First-principles data

PBE gives the (110) facet of silver gallium telluride [I-42d] (8.9 Å thick) an EA of 3.88 eV.
PBEsol gives the (0001) facet of beta-tin nitride (3.4 Å thick) an EA of 4.91 eV.
PBE predicts that a 2D sheet of HfSnS3Se [Cm] (N = 2 layers) (remark: doubtful) has an EA of 6.41 eV.
PBEsol gives the (110) surface of zinc-blende HfC [F-43m] (7.1 Å film) an EA of 3.06 eV.
PBE predicts that the (010) facet of tantala [Pmmn] (19.7 Å thick) has an EA of 4.43 eV. Experiment gives Ta2O5 (phase not stated) an electron affinity of 3.3 eV.
PBE+SOC predicts that the (100) facet of matlockite (PbFCl) [P4/nmm] (10.2 Å thick) has an EA of 3.33 eV.
PBE+D3 predicts that the (111) facet of vacancy-ordered double perovskite cesium hexabromostannate [Fm-3m] (12.5 Å thick) has an EA of 4.59 eV.
r2SCAN gives the (010) facet of Hg2ZnTe3 (mercury zinc telluride) [Imm2] (20.0 Å thick) an EA of 4.48 eV.
HSE06@PBE predicts that the (110) facet of zincblende SiGe (H-terminated 4.0 Å slab) has an EA of 2.58 eV.
PBEsol gives the (001) surface of TiO2 [Pnma] (18.0 Å film) an EA of 3.98 eV. When TiO2 (phase not stated) is measured, the electron affinity is 4.1 eV (from conduction band minimum versus vacuum).
WC gives the (001) facet of In2WO6 (indium tungsten oxide) [P42/mnm] (9.6 Å thick) an EA of 3.52 eV.
r2SCAN predicts that the (110) facet of magnesium metavanadate [C2/m] (12.7 Å thick) has an EA of 4.79 eV.